Calculated properties

compound & case & theory & remark & result \\
\hline
thermal ALD of Ir on Ir(111) from Ir(C2H4)2(acac), then N2O & doses: 10 Pa for 2 s then 100 Pa for 10 s, with 5 s purges, acac: acetylacetonate & a mean-field microkinetic model on rev-vdW-DF2 (worse than guessing on published processes) & this model missed its lab check; depends on steps whose barriers are unknown; the model has no sink for the precursor's carbon, so any that stays limits growth; no growth of Ir, with solid C favoured; that may be false, as this functional puts deposition too far uphill; not yet steady & net growth per cycle (GPC) of Ir at 100 °C 0.0092 atoms/nm² \\
thermal ALD of IrSi on Si-terminated IrSi(011) (axes b < a < c) from Ir(acac)(CO)2, then SiHCl3, then H2 & doses: 10 Pa for 2 s then 100 Pa for 10 s then 100 Pa for 10 s, with 5 s purges, acac: acetylacetonate & a mean-field microkinetic model on r²SCAN+rVV10//rev-vdW-DF2 (worse than guessing on published processes) & this model missed its lab check; growth from the precursor alone may be false; the precursor already loosens a ligand as it lands; the model has no sink for the precursor's carbon, so any that stays limits growth; saturation is unsure, as dense layers rebuild the surface; self-limited growth, with solid SiO2 favoured & net growth per cycle (GPC) of Ir at 300 °C 1.0 atoms/nm²; net growth per cycle (GPC) of Si at 300 °C 0.70 atoms/nm² \\